DFT results

Compound, Space group, System, Theory, Remark, Result
Mo1 N3 W2, Amm2, "neutral Mo_W (site 2 of 2), 30-site supercell", LDA, -, density of states within about 0.4 eV of the Fermi energy 0.537 states/eV per atom
Ba2PdO3, Immm, "neutral O vacancy (next to 2 Pd), 30-atom cell", PBE, -, density of states within about 0.4 eV of the Fermi energy 0.293 states/eV per atom
SnGe3, Fmm2, "neutral Ge vacancy (next to 3 Ge and 1 Sn), 32-atom cell", r²SCAN, doubtful: a label or description may not fit the structure that was computed, density of states within about 0.4 eV of the Fermi energy 0.177 states/eV per atom
NbWS4, P-6m2, "neutral W interstitial, 24-atom cell", PBE, "doubtful: the average over energy may be far from the value at the Fermi level itself, and can even change the other way", density of states within about 0.4 eV of the Fermi energy 0.314 states/eV per atom
C1 Si3, P-4m2, "B_C, 1 out of 8", GFN1-xTB (tight binding), -, density of states within about 0.4 eV of the Fermi energy 0.195 states/eV per atom
Al2 As1 I1, Cm, -, r2SCAN+rVV10, -, density of states within about 0.4 eV of the Fermi energy 0.104 states/eV per atom
Ta8N5, P4/mmm, -, WC, -, density of states within about 0.4 eV of the Fermi energy 0.525 states/eV per atom
tetragonal SnO, -, "neutral Li_i, (001)-oriented, in-plane biaxial strain of -0.75%, supercell size 32 atoms", r²SCAN, -, density of states within about 0.4 eV of the Fermi energy 0.064 states/eV per atom
TaNbV2P4, Cm, -, PBEsol, -, density of states within about 0.4 eV of the Fermi energy 0.324 states/eV per atom; mixing enthalpy with respect to Cm TaNb3P4 and Cm TaV3P4 23.09 meV atom⁻¹
Ge7 Sn1, R3m, "Ga_Sn, 1 out of 4", PBE, -, density of states within about 0.4 eV of the Fermi energy 0.096 states/eV per atom
C3 Hf1 Nb1 Ta1, P3m1, "neutral H_i, 24-site supercell", WC, -, density of states within about 0.4 eV of the Fermi energy 0.268 states/eV per atom
Co5 Fe1, P-6m2, -, LDA, -, density of states within about 0.4 eV of the Fermi energy 1.071 states/eV per atom; degree of spin polarisation around EF -41.42 %; max. atomic spin moment ms 2.345 μB
N2 Sc1 Ti1, P3m1, -, revPBE, -, density of states within about 0.4 eV of the Fermi energy 0.274 states/eV per atom
Si2 Ta1 Zr1, R-3m, "Hf_Zr, 1 out of 7", r²SCAN, -, density of states within about 0.4 eV of the Fermi energy 0.477 states/eV per atom
C5 Hf2 Ta3, C2/m, -, PBE, -, density of states within about 0.4 eV of the Fermi energy 0.268 states/eV per atom
Sb2 Th1, Cmme, biaxially strained by +1.5% in the (110) plane, AM05, -, density of states within about 0.4 eV of the Fermi energy 0.445 states/eV per atom